Calculated properties

PBEsol predicts that W₇Ru (C2/m, #12) has a volume of 15.4 A^3/atom.
PET-OMAD-S (machine-learned potential) gives Ga3PAsN (Imm2) a Voigt–Reuss–Hill shear modulus of 47.92 GPa, an E_Hill of 122.9 GPa, a Poisson's ratio (Hill) of 0.283, an empirical-model Hv of 7.235 GPa, a longitudinal sound speed in the polycrystalline material of 5.521 km/s and an isotropic aggregate V_S of 3.039 km/s.
HSE06 gives LaAlOTe₂ (Pca2₁, #29) a volume of 25.3 A^3/atom.
N12 predicts that MgSiF₆ (magnesium hexafluorosilicate) (Fm3̄m, #225) has a m_e* of 0.62 m_0.
PBEsol gives Fr₃HCl₂ (P3̄m1, #164) a low-frequency dielectric constant of 7.7.
vdW-DF gives Y4Se3SCl4 (Fmm2) a volume of 30.1 A^3/atom.
PBE0-1/3 gives BaSrNb4O12 (P2/m) a volume of 13.4 A^3/atom.
HSE06 predicts that BaS₂ (barium disulfide) (I4/mcm, #140) ((001)-plane biaxial strain: +1.5%) has a calculated E_g^dir of 2.771 eV.
PBEsol predicts that Ca₂TaO₄ (I4/mmm, #139) (at 2 gigapascals) has a lowest q = 0 optical phonon frequency ν_opt (minus sign if imaginary) of -50.28 cm⁻¹.
MACE-MPA-0 (machine-learned potential) predicts that BaSr₃CaTe₅ (Cm, #8) has an enthalpy of formation of -1.75 eV/atom.
HISS gives Pt₃Ni₂Au (P4/mmm, #123) (at 2.5 gigapascals) an electronic density of states near the Fermi level (within about 0.2 eV) of 0.304 states/eV per atom, a DOS spin polarization near E_F of -22.26 % and a maximum local spin moment of 1.435 μ_B.
r²SCAN+SOC gives BeCu₂SnSe₂S₂ (C2, #5) an enthalpy of formation of -0.55 eV/atom.